Simulation summary

NiRhPt2 (P4/mmm, no. 123) was studied in r²SCAN, where its mean Bader basin volume (Ni) equals 9.9 Å³, its mean Bader basin volume (Rh) equals 13.7 Å³ and its mean Bader basin volume (Pt) equals 15.9 Å³.

Within r2SCAN+rVV10, RaSnS3 (Pnma, no. 62) is found to have a mean Bader basin volume (Ra) of 28.5 Å³, a mean Bader basin volume (Sn) of 15.2 Å³ and a mean Bader basin volume (S) of 28.1 Å³.

La2Al2Sn (Cmcm, no. 63) was studied in r²SCAN, where its mean Bader basin volume (La) equals 26.3 Å³, its mean Bader basin volume (Al) equals 24.0 Å³ and its mean Bader basin volume (Sn) equals 40.1 Å³.

Ta6VPd (I4/mmm, no. 139) was studied in r²SCAN, where its mean Bader basin volume (Ta) equals 17.3 Å³, its mean Bader basin volume (V) equals 13.0 Å³ and its mean Bader basin volume (Pd) equals 19.7 Å³.

KCuPaSe4 (P21/m) was studied in r2SCAN+rVV10, where its mean Bader basin volume (K) equals 20.9 Å³, its mean Bader basin volume (Cu) equals 13.5 Å³, its mean Bader basin volume (Pa) equals 19.6 Å³ and its mean Bader basin volume (Se) equals 30.0 Å³.

Within r2SCAN+rVV10, K2LiRhBr6 (P-3m1, no. 164) is found to have a mean Bader basin volume (K) of 23.5 Å³, a mean Bader basin volume (Li) of 3.6 Å³, a mean Bader basin volume (Rh) of 14.4 Å³ and a mean Bader basin volume (Br) of 36.2 Å³.

SrCu2Al2 (P4/nmm, no. 129) was studied in r²SCAN, where its mean Bader basin volume (Sr) equals 18.5 Å³, its mean Bader basin volume (Cu) equals 24.3 Å³ and its mean Bader basin volume (Al) equals 14.5 Å³.

Within r²SCAN, LaMgFeAl2 (P4/mmm, no. 123) is found to have a mean Bader basin volume (La) of 26.1 Å³, a mean Bader basin volume (Mg) of 8.1 Å³, a mean Bader basin volume (Fe) of 37.0 Å³ and a mean Bader basin volume (Al) of 16.8 Å³.

Within r²SCAN, CaPtGa (P63/mmc, no. 194) is found to have a mean Bader basin volume (Ca) of 13.4 Å³, a mean Bader basin volume (Pt) of 31.0 Å³ and a mean Bader basin volume (Ga) of 18.8 Å³.

Within r2SCAN+U, Zn3Fe8GaO16 (Pm, no. 6) is found to have a mean Bader basin volume (Zn) of 10.8 Å³, a mean Bader basin volume (Fe) of 7.7 Å³, a mean Bader basin volume (Ga) of 9.1 Å³ and a mean Bader basin volume (O) of 12.4 Å³.

ordered Mg0.5Cd0.5Po (R3m, no. 160) was studied in r2SCAN+rVV10, where its mean Bader basin volume (Mg) equals 8.4 Å³, its mean Bader basin volume (Cd) equals 26.5 Å³ and its mean Bader basin volume (Po) equals 56.6 Å³.

Within r2SCAN+rVV10, NH4B5O6(OH)4·2H2O (Aea2) is found to have a mean Bader basin volume (N) of 15.7 Å³, a mean Bader basin volume (H) of 2.0 Å³, a mean Bader basin volume (B) of 1.5 Å³ and a mean Bader basin volume (O) of 17.9 Å³.

Within r²SCAN, Cu2InGaO4 (P-3m1, no. 164) is found to have a mean Bader basin volume (Cu) of 15.7 Å³, a mean Bader basin volume (In) of 10.9 Å³, a mean Bader basin volume (Ga) of 7.7 Å³ and a mean Bader basin volume (O) of 12.0 Å³.

Ca2NbNi3As4 (P-4m2, no. 115) was studied in r²SCAN, where its mean Bader basin volume (Ca) equals 13.2 Å³, its mean Bader basin volume (Nb) equals 16.7 Å³, its mean Bader basin volume (Ni) equals 14.5 Å³ and its mean Bader basin volume (As) equals 21.5 Å³.

Ca2Pd7In12 (P-6, no. 174) was studied in r²SCAN, where its mean Bader basin volume (Ca) equals 15.7 Å³, its mean Bader basin volume (Pd) equals 22.9 Å³ and its mean Bader basin volume (In) equals 21.1 Å³.

Within r²SCAN, Sc8C3P2 (C2/m) is found to have a mean Bader basin volume (Sc) of 13.4 Å³, a mean Bader basin volume (C) of 20.6 Å³ and a mean Bader basin volume (P) of 36.7 Å³.

La2GeAs (Cmcm, no. 63) was studied in r2SCAN+rVV10, where its mean Bader basin volume (La) equals 24.3 Å³, its mean Bader basin volume (Ge) equals 29.8 Å³ and its mean Bader basin volume (As) equals 35.3 Å³.

Within r²SCAN, Ag13In2 (P-1, no. 2) is found to have a mean Bader basin volume (Ag) of 17.8 Å³ and a mean Bader basin volume (In) of 18.4 Å³.

Within r2SCAN+rVV10, Ba2ScHfSe6 (Fm-3m) is found to have a mean Bader basin volume (Ba) of 29.2 Å³, a mean Bader basin volume (Sc) of 10.0 Å³, a mean Bader basin volume (Hf) of 12.5 Å³ and a mean Bader basin volume (Se) of 33.4 Å³.

As2Se3 (arsenic triselenide) (P-31c, no. 163) was studied in r2SCAN+rVV10, where its mean Bader basin volume (As) equals 17.4 Å³ and its mean Bader basin volume (Se) equals 28.8 Å³.

Within r2SCAN+rVV10, Tl5CeSe4 (C2/m) is found to have a mean Bader basin volume (Tl) of 31.4 Å³, a mean Bader basin volume (Ce) of 21.3 Å³ and a mean Bader basin volume (Se) of 33.3 Å³.

Within r²SCAN, U3CrSb5 (P63/mcm, no. 193) is found to have a mean Bader basin volume (U) of 22.8 Å³, a mean Bader basin volume (Cr) of 13.3 Å³ and a mean Bader basin volume (Sb) of 29.7 Å³.

Within r2SCAN+U, Ba2ZnNpO6 (Fm-3m) is found to have a mean Bader basin volume (Ba) of 22.4 Å³, a mean Bader basin volume (Zn) of 8.8 Å³, a mean Bader basin volume (Np) of 13.3 Å³ and a mean Bader basin volume (O) of 13.2 Å³.

Y6RhBr10 (P-1, no. 2) was studied in r2SCAN+rVV10, where its mean Bader basin volume (Y) equals 16.2 Å³, its mean Bader basin volume (Rh) equals 36.7 Å³ and its mean Bader basin volume (Br) equals 38.4 Å³.

LaZnAsSe (R-3m, no. 166) was studied in r2SCAN+rVV10, where its mean Bader basin volume (La) equals 22.2 Å³, its mean Bader basin volume (Zn) equals 15.8 Å³, its mean Bader basin volume (As) equals 29.5 Å³ and its mean Bader basin volume (Se) equals 38.4 Å³.

Tl2ZnNp3O12 (P-1, no. 2) was studied in r2SCAN+U, where its mean Bader basin volume (Tl) equals 35.6 Å³, its mean Bader basin volume (Zn) equals 8.5 Å³, its mean Bader basin volume (Np) equals 13.8 Å³ and its mean Bader basin volume (O) equals 15.7 Å³.

Within r2SCAN+rVV10, HfSe2IBr (P-1, no. 2) is found to have a mean Bader basin volume (Hf) of 13.1 Å³, a mean Bader basin volume (Se) of 29.6 Å³, a mean Bader basin volume (I) of 42.6 Å³ and a mean Bader basin volume (Br) of 32.6 Å³.

Within r2SCAN+U, Rb2Pu3O8(SeO3)2 (P-1, no. 2) is found to have a mean Bader basin volume (Rb) of 26.8 Å³, a mean Bader basin volume (Pu) of 14.0 Å³, a mean Bader basin volume (Se) of 18.7 Å³ and a mean Bader basin volume (O) of 16.1 Å³.

Within r²SCAN, Ni2InSn (Pmm2, no. 25) is found to have a mean Bader basin volume (Ni) of 13.3 Å³, a mean Bader basin volume (In) of 19.3 Å³ and a mean Bader basin volume (Sn) of 22.1 Å³.

Within r²SCAN, Sr2MgUS5 (Cmc21, no. 36) is found to have a mean Bader basin volume (Sr) of 19.1 Å³, a mean Bader basin volume (Mg) of 6.1 Å³, a mean Bader basin volume (U) of 19.7 Å³ and a mean Bader basin volume (S) of 31.3 Å³.

Within r²SCAN, Nb2Pd3Pt4 (C2/m, no. 12) is found to have a mean Bader basin volume (Nb) of 12.1 Å³, a mean Bader basin volume (Pd) of 15.0 Å³ and a mean Bader basin volume (Pt) of 17.5 Å³.

Within r2SCAN+rVV10, SnO (tin monoxide) (Pmn21, no. 31) is found to have a mean Bader basin volume (Sn) of 24.0 Å³ and a mean Bader basin volume (O) of 14.1 Å³.